At the HSE06 level, AlO4W (P2_1/c, No. 14) (remark: doubtful: a missing or small moment may come from starting with too little spin, or none) shows a calculated band gap of 0.0 eV.

According to r2SCAN, KSbO2 (C2/c) has an average nearest-neighbor distance at the 2-coordinate O site of 2.082 Å.

At the HSE06 level, V3Pd2 (I4/mmm) shows an average DOS within approximately ±0.4 eV of the Fermi level of 0.591 states/eV per atom and an ω_max(Γ) of the simulation cell of 345.0 cm^-1.

According to r2SCAN, ZrAuAl (P63mc) (on the lattice of ZrAuGa) has a ρλ along the c-axis of 48.32 10⁻¹⁶ Ω m².

At the evGW@r²SCAN level, stannite Ag2S4SnZn ((001) plane strained biaxially by +1%) shows a calculated minimum direct band gap of 1.393 eV.

At the HSE06 level, Br2ClSrTl (P2_1/m, No. 11) shows a calculated band gap of 4.3 eV.

At the r2SCAN level, Al2S3 (Cc, No. 9) shows a static relative permittivity of 7.

At the PET-MAD-S 1.6 (machine-learned potential) level, C3Ti2W (Cm, No. 8) shows an average volume per atom of 10 Å³ per atom.

At the HSE06 level, AuGaZr (F-43m, No. 216) (remark: doubtful: it includes the strain energy of another functional's geometry) shows a formation energy per atom of -0.6 eV per atom.

According to PET-OMat-S (machine-learned potential), Hf5Ni3 (P4/mmm, No. 123) has an average volume per atom of 18 Å³ per atom.

At the HSE06 level, C2N2Nb3Ti (P4/mmm, No. 123) shows an average volume per atom of 11 Å³ per atom.

At the r2SCAN level, Al2Zr (P6/mmm, No. 191) (-4.5% strain applied along the [1-100] axis) shows an average DOS within approximately ±0.2 eV of the Fermi level of 0.340 states/eV per atom, a mean Fermi speed of 6.990 10⁵ m/s and a uniaxial stress (tension positive) of -10.17 GPa.